Simulation summary

1. Ag3CuAu2In2 (space group Pmm2, orthorhombic): PET-OMat-S (machine-learned potential) heat of formation 0.0 eV/atom
2. Nb3V2N5 (space group Amm2, orthorhombic), (010) facet, 21.4 Å film: DFT (PBE) electron work function 3.9 eV
3. ordered Cd0.5Zn0.5Se (space group P3m1, trigonal), (11-20) facet, 10.3 Å film: DFT (PBE) electron affinity χ 4.1 eV
4. HgZn7S6Se2 (space group Cm, monoclinic), neutral S vacancy (site 6 of 6), 32-atom cell: DFT (PBE) theoretical widest band gap in the vicinity of the Fermi level 1.388 eV, theoretical ε(lowest unoccupied) − ε(highest occupied) 1.388 eV
5. Hf2TiSiO8 (space group Cmm2, orthorhombic), neutral O vacancy (site 3 of 4), 24-atom cell: DFT (PBE) average displacement of first-nearest-neighbor atoms away from the defect site 0.058 Å, largest atomic shift in the host crystal 0.233 Å
6. In2NAs (space group Pmn21, orthorhombic), (100) facet, 7.8 Å film: DFT (PBEsol) theoretical E_g (direct) 0.813 eV
7. HfTaAlC (space group P-3m1, trigonal): DFT (PBE) lattice parameter a 3.183 Å, c-axis lattice parameter 14.15 Å
8. chalcopyrite AgInS2 (space group I-42d), (110) surface, 6.2 Å film: PBEsol+D3 IP 5.9 eV
9. Hf2Au (space group I4/mmm), (001) surface, 11.6 Å film: r2SCAN meta-GGA electron work function 4.1 eV
10. spinel MgCo2O4, neutral O vacancy, 28-atom cell: HSE06 hybrid DFT theoretical widest band gap in the vicinity of the Fermi level 2.727 eV, theoretical ε(lowest unoccupied) − ε(highest occupied) 2.727 eV
11. Cd3SSe2 (space group Imm2, orthorhombic), (010) facet, 6.4 Å film: DFT (PBE) IP 5.8 eV
12. Hf2ZrS4Se2 (space group C2/m, monoclinic): vdW-DF-cx (remark: doubtful) CBM effective mass 0.57 m_0
13. wurtzite ZnS (space group P63mc), under -0.5% of biaxial strain in the (0001) plane: DFT (PBE) theoretical widest band gap in the vicinity of the Fermi level 2.086 eV, theoretical ε(lowest unoccupied) − ε(highest occupied) 2.086 eV [experiment: unstrained ZnS (2H, P63mc): band gap = 3.91 eV (2 K, gap at Gamma)]
14. BaSrZr2O6 (space group I-42m, tetragonal), (100) facet, 11.6 Å film: DFT (PBEsol) electron affinity χ 2.4 eV
15. Cs6CdZnBr10 (space group I-42m), neutral Cs interstitial, 36-atom cell: DFT (PBE) largest atomic shift in the host crystal 1.737 Å
16. ordered Mg0.125Zn0.875O (space group P3m1, trigonal), N-on-O substitution (site 8 of 8), 12.5% N: DFT (PBEsol) lattice parameter a 3.227 Å, c-axis lattice parameter 21.06 Å, avg. dopant–NN distance (4 neighbors) 1.996 Å, lattice volume change on a per-atom basis 0.112 %
17. HfZr2TiSi4 (space group Pm, monoclinic), Nb-on-Ti substitution, 1 in 4: r2SCAN meta-GGA DOS near E_F (about ±0.4 eV) 0.310 states/eV per atom
18. PtSe2, sheet: r2SCAN meta-GGA lattice parameter a 3.704 Å, distance between the outermost atomic planes 2.637 Å
19. Au2AgSn (space group Cmcm), (001) surface, 9.9 Å film: DFT-LDA (remark: doubtful: it includes the strain energy of another functional's geometry) surface formation energy 0.9 J m⁻²
20. IrPtO4 (space group Cmmm), (010) surface, 9.7 Å film: DFT (PBE) mean nearest-neighbour distance 1.984 Å, film thickness measured between the outermost atomic centers 8.938 Å, shortest interatomic distance 1.922 Å
21. NbSi3C4 (space group P3m1, trigonal): MACE-MPA-0 (machine-learned potential) B_0 171 GPa
22. L11 NiCu (space group R-3m), (10-10) surface, 4.2 Å film: DFT-LDA surface formation energy 2.5 J m⁻²
23. In2Te5 (space group Cmc21, orthorhombic), sheet, 1 layer: r2SCAN+D3(BJ) electron affinity χ 3.9 eV
24. BiSbS3 (space group Cm, monoclinic), sheet, 2 layers: PBE+D3(BJ) mean nearest-neighbour distance 2.564 Å, distance between the outermost atomic planes 15.48 Å, mean spacing of neighbouring layers 8.903 Å